indium aluminum nitride (In2AlN3) [P3m1, no. 156], V_{N} (q = 0) defect (site 4 of 6), 36-site supercell, all Δμ = 0 relative to the elemental phases by DFT (r2SCAN) -> defect formation energy 2.5 eV
nickel platinum bismuth oxide (NiPtBi2O8) [P2/m, no. 10], V_{O} (q = 0) defect (next to 2 Bi and 1 Pt), 24-site supercell, all Δμ = 0 relative to the elemental phases by r²SCAN+rVV10 -> defect formation energy 2.4 eV
Hg2Zn4S3Se3 [P1, no. 1], V_{Hg} (q = 0) defect (next to 4 S), 24-site supercell, all Δμ = 0 relative to the elemental phases by DFT-LDA (remark: doubtful: it includes the strain energy of another functional's geometry) -> defect formation energy 2.7 eV
HfZrS3Te [P2/m, no. 10], S_{Te} (q = 0) defect, 24-site supercell, all Δμ = 0 relative to the elemental phases by r²SCAN+D3(BJ) (remark: doubtful: it includes the strain energy of another functional's geometry) -> defect formation energy -1.4 eV